Computed values

According to PET-OMat-S (machine-learned potential), Mn2SiGe [P21] has a lowest ω_opt(Γ) (< 0 if imaginary) of 137.0 cm^-1.
According to SevenNet-l3i5 (machine-learned potential), orthorhombic NiPdSi2 [Pmm2, orthorhombic] (remark: doubtful: it relaxed to a cell whose proportions differ from the given one's by over 8%) has a lowest ω_opt(Γ) (< 0 if imaginary) of 138.7 cm^-1.
At the PBEsol level, orthorhombic AlGaInAs3 [Imm2, orthorhombic] shows a lowest ω_opt(Γ) (< 0 if imaginary) of 56.28 cm^-1.
At the PET-OMAD-S (machine-learned potential) level, rhombohedral ordered AlP0.5As0.5 [R3m, rhombohedral] shows a lowest ω_opt(Γ) (< 0 if imaginary) of 56.74 cm^-1.
At the PET-OMat-S (machine-learned potential) level, monoclinic Al2Ga2Sr [C2/m, monoclinic] shows a lowest ω_opt(Γ) (< 0 if imaginary) of 53.94 cm^-1.
According to MACE-MPA-0+D3(BJ) (machine-learned potential), tetragonal NbTaMgO6 [P42nm, tetragonal] has a lowest ω_opt(Γ) (< 0 if imaginary) of -44.92 cm^-1.
According to PBE, In2CS [R3m] has a lowest ω_opt(Γ) (< 0 if imaginary) of 66.30 cm^-1.
At the PBEsol level, tetragonal NiCoMn2 [P4/mmm, tetragonal] shows a lowest ω_opt(Γ) (< 0 if imaginary) of 195.6 cm^-1.